compound; system; method; remark; result
a-InGaO (In:Ga = 1:5); O atom (bonded to 2 Ga at 1.82 Å), melt-quench model no. 4, without defects; DFT-r2SCAN; "such values missed their lab check; a learned potential made the glass"; "quadrupole coupling C_Q of ¹⁷O -6.38 MHz; field-gradient asymmetry η 0.76"
a-GaZnO (Ga:Zn = 1:1); O atom (bonded to 3 Ga and 1 Zn at 1.83 to 2.20 Å), melt-quench model no. 6, without defects; HSE06 on r2SCAN geometries; "such values missed their lab check; a learned potential made the glass"; quadrupole coupling C_Q of ¹⁷O -3.20 MHz
a-GaZnO (Ga:Zn = 5:1); "O atom (bonded to 3 Ga; 3.93 Å from the defect) at interstitial H (charge +1; as a hydroxyl; nearest metals Ga at 2.3 Å, Ga at 2.3 Å, Ga at 2.5 Å, Ga at 3.3 Å and Ga at 3.3 Å)"; HSE06 on r2SCAN geometries; "such values missed their lab check; a learned potential made the glass"; quadrupole coupling C_Q of ¹⁷O 5.77 MHz
amorphous Ga-Zn oxide (Ga:Zn = 1:2); "O atom (bonded to 1 Ga and 3 Zn; 2.65 Å from the defect) at an O vacancy holding one H (charge +1; as H on metal; the missing O was bonded to 1 Ga and 3 Zn; nearest metals Ga at 1.9 Å, Zn at 2.0 Å, Zn at 2.5 Å, Zn at 2.6 Å and Zn at 3.5 Å)"; LAK on r2SCAN geometries; "such values missed their lab check; a learned potential made the glass"; quadrupole coupling C_Q of ¹⁷O 1.69 MHz
a-GaZnO (Ga:Zn = 2:1); "O atom (bonded to 3 Ga; 3.64 Å from the defect) at an O vacancy (charge 0; the missing O was bonded to 3 Ga; nearest metals Ga at 1.5 Å, Ga at 1.9 Å, Ga at 2.2 Å, Ga at 3.1 Å and Zn at 3.4 Å)"; DFT-r2SCAN; "such values missed their lab check; a learned potential made the glass; includes a lasting rearrangement of the glass"; "quadrupole coupling C_Q of ¹⁷O 6.15 MHz; field-gradient asymmetry η 0.27"
amorphous In-Ga-Zn-O (In:Ga:Zn = 3:2:1); "O atom (bonded to 3 In and 1 Zn; 3.37 Å from the defect) at an O vacancy holding one H (charge +1; as H on metal; the missing O was bonded to 1 In, 1 Ga and 2 Zn; nearest metals Ga at 1.9 Å, Zn at 2.3 Å, In at 2.5 Å, Zn at 2.6 Å and Ga at 3.2 Å)"; DFT-r2SCAN; "such values missed their lab check; a learned potential made the glass; includes a lasting rearrangement of the glass"; "quadrupole coupling C_Q of ¹⁷O -2.39 MHz; field-gradient asymmetry η 0.87"
amorphous In-Ga-Zn oxide (In:Ga:Zn = 2:1:3); "O atom (bonded to 2 In and 2 Zn; 3.83 Å from the defect) at interstitial H (charge -1; as H on metal; nearest metals Zn at 1.9 Å, In at 1.9 Å, Zn at 2.1 Å, Zn at 2.2 Å and In at 3.4 Å)"; HSE06 on r2SCAN geometries; "such values missed their lab check; a learned potential made the glass; usually not the lowest form at this charge; includes a lasting rearrangement of the glass"; quadrupole coupling C_Q of ¹⁷O 2.48 MHz
a-InZnO (In:Zn = 1:1); "O atom (bonded to 3 In; to 4 In without the defect; 2.16 Å from the defect) at an O vacancy holding one H (charge +1; as H on metal; the missing O was bonded to 3 In; nearest metals In at 1.9 Å, In at 2.3 Å, In at 2.6 Å, Zn at 3.3 Å and Zn at 3.3 Å)"; LAK on r2SCAN geometries; "such values missed their lab check; a learned potential made the glass; includes a lasting rearrangement of the glass"; quadrupole coupling C_Q of ¹⁷O 5.73 MHz
a-InZnO (In:Zn = 5:1); "O atom (bonded to 4 In; 2.78 Å from the defect) at an O vacancy holding one H (charge +1; as H on metal; the missing O was bonded to 3 In and 1 Zn; nearest metals In at 2.1 Å, In at 2.2 Å, In at 2.6 Å, Zn at 3.3 Å and In at 3.4 Å)"; HSE06 on r2SCAN geometries; "such values missed their lab check; a learned potential made the glass"; quadrupole coupling C_Q of ¹⁷O -2.51 MHz
amorphous In-Ga-Zn-O (In:Ga:Zn = 1:4:1); "O atom (bonded to 1 In and 2 Ga; 2.81 Å from the defect) at an O vacancy (charge 0; the missing O was bonded to 3 Ga; nearest metals Ga at 1.5 Å, Ga at 1.6 Å, Ga at 2.6 Å, Ga at 3.5 Å and Zn at 3.5 Å)"; DFT-r2SCAN; "such values missed their lab check; a learned potential made the glass"; "quadrupole coupling C_Q of ¹⁷O 5.23 MHz; field-gradient asymmetry η 0.78"
amorphous In-Ga-Zn-O (In:Ga:Zn = 1:3:6); "O atom (neighbours Ga at 1.90 Å (which has 4 O), Zn at 1.97 Å (4 O), Zn at 2.02 Å (4 O), Zn at 2.09 Å (4 O); 1.88 Å from the defect) at an O vacancy (charge +2; the missing O was bonded to 1 Ga and 2 Zn; nearest metals Zn at 1.8 Å, Ga at 2.4 Å, Zn at 2.5 Å, Zn at 2.7 Å and Ga at 2.8 Å)"; HSE06 on r2SCAN geometries; "such values missed their lab check; a learned potential made the glass; includes a lasting rearrangement of the glass; the sign means little, as η is near 1"; "quadrupole coupling C_Q of ¹⁷O -2.90 MHz; field-gradient asymmetry η 0.77"
amorphous In-Ga-Zn-O (In:Ga:Zn = 2:3:1); "O atom (bonded to 1 In, 1 Ga and 2 Zn; 1.61 Å from the defect) at interstitial H (charge +1; as a hydroxyl; nearest metals Zn at 2.3 Å, Zn at 2.4 Å, Ga at 2.4 Å, Ga at 2.5 Å and In at 3.0 Å)"; HSE06 on r2SCAN geometries; "such values missed their lab check; a learned potential made the glass"; quadrupole coupling C_Q of ¹⁷O 2.44 MHz